{"formula": "the reaction CH2CH* + O* → C2H2* + OH* on Mo(111)", "xc": "optB88-vdW//rev-vdW-DF2", "remark": "the same calculation in rev-vdW-DF2 missed its lab check", "activation energy relative to the separately adsorbed reactants [eV]": 1.05}
{"formula": "reaction Rh(acac)(cod)* + O* → Rh(CH3C(O)CHC(CH2)O)(cod)* + OH* on Rh(211)", "case": "acac: acetylacetonate, cod: 1,5-cyclooctadiene", "xc": "RPBE//rev-vdW-DF2", "activation energy relative to the separately adsorbed reactants [eV]": 1.08}